{"formula": "TaRuTe4", "sg": "Pmn21", "case": "r2SCAN structure, axes a < b < c", "xc": "r2SCAN + spin-orbit coupling + Boltzmann transport with a constant mean free path", "remark": "the same calculation in r2SCAN missed its lab check; without dispersion, so weakly bound layers or chains may lie too far apart; a component's sign depends on the scattering that is assumed; so anisotropic that a polycrystal's value can lie far from the mean", "ordinary weak-field Hall coefficient at 295 K (negative if electron-like) (field along a) [×10⁻¹⁰ m³/C]": 36.8, "ordinary weak-field Hall coefficient at 295 K (negative if electron-like) (field along b) [×10⁻¹⁰ m³/C]": 3.96, "ordinary weak-field Hall coefficient at 295 K (negative if electron-like) (field along c) [×10⁻¹⁰ m³/C]": 6.42, "ordinary weak-field Hall coefficient at 295 K (negative if electron-like) (averaged over directions) [×10⁻¹⁰ m³/C]": 15.7}
{"formula": "polar dissociation of an isolated RuOCl2 molecule to RuOCl⁺ and Cl⁻ by electron impact", "xc": "CCSD(T)//ωB97X-D3(BJ)", "remark": "not checked against measurements; some of this molecule's thresholds have a large triples correction; a ground state's spin is unsure; spin-contaminated", "thermochemical threshold energy at 0 K [eV]": 9.01}
{"formula": "AlN", "case": "phosphorus incorporated on the aluminum sublattice, charge -1, spin 1/2, about Cs symmetry, nucleus: Al with 4 N at 1.88 to 1.90 Å, 5.03 Å from the atom with the most spin, mean of 2 alike", "xc": "r2SCAN on HSE06 geometries", "remark": "this charge is never the stable one; the isotropic part lacks core polarization", "isotropic ²⁷Al hyperfine coupling a [MHz]": 10.5, "axial ²⁷Al hyperfine coupling b (A∥ = a + 2b) [MHz]": 0.70}
{"formula": "Ag substitutional at the Sn site of freestanding single-layer 1T-SnS2", "xc": "DFT-HSE06", "remark": "not checked against measurements", "formation energy when neutral (from fcc Ag and α-Sn) [eV]": 3.30}
{"formula": "decomposition of adsorbed Al(CH3)3F to adsorbed Al(CH3)2F and adsorbed CH3 on Al/Ir-terminated IrAl(110)", "xc": "optB88-vdW//rev-vdW-DF2", "remark": "the same calculation in rev-vdW-DF2 missed its lab check; no saddle was found on the path", "energy of the proposed path's top above the adsorbed reactant [eV]": 0.02}
{"formula": "bare buckled-dimer Ge(100), p(2×2) cell, following nitrogen adsorption to 6.3 × 10¹⁴ cm⁻²", "case": "reaction 1/2 N2(g) → N(surface), 1.28 nm² slab cell", "xc": "HSE06//r2SCAN+rVV10", "remark": "r2SCAN+rVV10 missed its lab check on metals; a rebuilt layer, which a real surface needn't reach", "mean reaction energy (from zero up to this coverage) [eV]": 0.32, "mean reaction energy (from 3.1 per nm² up to this coverage) [eV]": 0.32}
{"formula": "(2×1)-reconstructed Si0.5Ge0.5(100) with each dimer atom capped by a single H", "case": "Cl atom (in ClMoO2; bonded to Mo) of the adsorbed product of the step Si-H* + MoO2Cl2 → Si-MoO2Cl* + HCl, surface coverage 0.82 nm⁻²", "xc": "PBEsol ΔSCF on r2SCAN+rVV10 geometries", "remark": "not checked against measurements; one random arrangement of the alloy; the product may have lower forms; less sure, as electrons probably drifted into a level that the hole pulls down", "core-level Cl 2p3/2 binding-energy shift (relative to Cl bonded to Mo in gaseous MoO2Cl2) [eV]": -2.82}
{"formula": "breakdown of CCCC already adsorbed on Si-terminated Mo3Si(110) into CCC* and adsorbed C", "xc": "harmonic transition-state theory on optB88-vdW//rev-vdW-DF2", "remark": "the same calculation in rev-vdW-DF2 missed its lab check on barriers", "log10 of the forward rate constant in s⁻¹ (200 °C)": -5.6, "log10 of the forward rate constant in s⁻¹ (300 °C)": -2.2, "log10 of the forward rate constant in s⁻¹ (400 °C)": 0.2, "log10 of the backward rate constant in s⁻¹ (300 °C, per site at unit coverages)": 5.1}
{"formula": "NH2OH-induced Si-O bond rupture in the SiF3-OSi(OH)3 cluster model of SiO2 in aqueous media with the reagent's O as the donor atom", "case": "1 M etchant, 3 more waters treated explicitly, associative channel", "xc": "r2SCAN-D4/SMD//B3LYP-D4", "remark": "this method missed its lab check; the change with temperature is unreliable; a lower path may exist", "log10 of the Eyring rate per bond in s⁻¹ (80 °C, 1 mol/L of etchant)": 6.8}
{"formula": "hexagonal Ru", "sg": "No. 194", "case": "1/3[-12-10](10-10) slip, 3% compressive strain normal to the plane, including the work done against the constant normal stress", "xc": "DFT-r2SCAN", "remark": "not checked against measurements", "unstable stacking fault energy (relaxed only along the normal) [mJ/m²]": 1606, "fraction of the slip at the energy's maximum (relaxed only along the normal)": 0.46, "greatest restoring stress (relaxed only along the normal) [GPa]": 22.91}
{"formula": "Al2O3 (amorphous, bare surface)", "case": "MoCl5 adsorbed, in-plane cell area 1.11 nm²", "xc": "transition-state theory on r2SCAN+rVV10", "remark": "one patch of a glass that a learned potential made; the adsorbed molecule has a nearly broken bond", "Arrhenius activation energy of molecular desorption (250 °C) [eV]": 2.75, "log10 of the prefactor of molecular desorption in s⁻¹ (250 °C)": 18.0, "log10 of the rate constant of molecular desorption in s⁻¹ (150 °C)": -14.7, "log10 of the rate constant of molecular desorption in s⁻¹ (250 °C)": -8.4, "log10 of the rate constant of molecular desorption in s⁻¹ (350 °C)": -4.2, "log10 of the rate constant of molecular desorption in s⁻¹ (450 °C)": -1.2}
{"formula": "Hf2Si2O5N2 in non-crystalline form", "case": "reaction Hf-N + HF → Hf-F + H-N of one molecule with one Hf-N bond, at one 2.12 Å bond picked for a low product, with the attacked Hf bonded to 3 N and 3 O, and the leaving N to 2 Si and 1 Hf at angles of 121° and 123° to the bond", "xc": "r2SCAN+rVV10", "remark": "this method missed its lab check on reaction energies; a learned potential made the glass; other bonds change too; the search is unsure in glasses with a metal; the molecule splits at another bond first; the attacked bond doesn't fully break", "free energy of reaction (each gas at 1 bar, 25 °C) [eV]": -1.67, "free energy of reaction (each gas at 1 bar, 400 °C) [eV]": -1.08, "free energy of reaction (each gas at 1 bar, 900 °C) [eV]": -0.32}